{"formula": "Ag2CaGeSi", "sg": "I4mm", "xc": "SevenNet-l3i5 (machine-learned potential)", "energy of formation [eV/atom]": -0.30}
{"formula": "CuNi2AlTe4", "sg": "I-4", "xc": "PET-OMat-S (machine-learned potential)", "energy of formation [eV/atom]": -0.17}
{"formula": "Pd2Al", "sg": "Pnma", "case": "(001) surface, 3.9 Å film", "xc": "HSE03", "remark": "doubtful", "work function [eV]": 4.50}
{"formula": "zinc-blende SnC", "case": "neutral V_C center, 32-atom supercell", "xc": "PBEsol", "remark": "doubtful: the moment doesn't fit the electron count, so bands are partly filled on this k-mesh", "net spin moment of the cell [μB]": 0.663, "largest spin moment on one atom [μB]": 0.049}
{"formula": "Ru5Nb2Ti3", "sg": "P4/mmm", "xc": "SOGGA", "density of states within about 0.2 eV of the Fermi level [states/eV per atom]": 0.687}
{"formula": "Sr2P2O7(110) surface", "sg": "C2/m", "case": "5.7 Å thick", "xc": "HSE06", "electron affinity [eV]": 1.22}
{"formula": "NiRhY3(010) surface", "sg": "P21/m", "case": "3.9 Å thick", "xc": "HISS", "work function [eV]": 2.79}
{"formula": "In2Se5", "sg": "I4/m", "case": "(100) surface, 10.9 Å film", "xc": "PBEsol", "computed smallest direct gap [eV]": 1.391}
{"formula": "MoTi4Zr2N7", "sg": "P-1", "case": "neutral V_N center (next to 2 Mo and 4 Ti), 42-atom supercell, referenced to the pure elements", "xc": "r²SCAN+D3(BJ)", "defect formation energy [eV]": 1.40}
{"formula": "Pd11V(010) surface", "sg": "Cmmm", "case": "17.4 Å thick", "xc": "HSE06", "remark": "doubtful: it includes the strain energy of another functional's geometry", "surface energy [J/m2]": 1.47}
{"formula": "Ni2Co3Fe2(100) surface", "sg": "C2/m", "case": "3.8 Å thick", "xc": "TM", "remark": "doubtful: it includes the strain energy of another functional's geometry", "surface energy [J/m2]": 3.10}
{"formula": "OsCoF6(11-20) surface", "sg": "R-3", "case": "10.4 Å thick", "xc": "HISS", "ionization energy [eV]": 8.84}
{"formula": "Ga2Al16Rh15Ir3", "sg": "P1", "case": "middle one of the dopant pairs", "xc": "r2SCAN", "shortest distance between the two Ga atoms [Å]": 4.213}
{"formula": "IrNbTa2", "sg": "P42/mmc", "case": "neutral Ta_Ir center, 32-atom supercell, referenced to the pure elements", "xc": "SOGGA", "remark": "doubtful: it includes the strain energy of another functional's geometry", "defect formation energy [eV]": 1.70}
{"formula": "Co3Sc6As2P", "sg": "C2", "xc": "SevenNet-0 (machine-learned potential)", "energy of formation [eV/atom]": -0.87}
{"formula": "InBiO3", "sg": "R3c", "case": "Ti_Bi center, substitution level 1/8", "xc": "SOGGA", "net spin moment of the cell [μB]": 0.999, "largest spin moment on one atom [μB]": 0.746}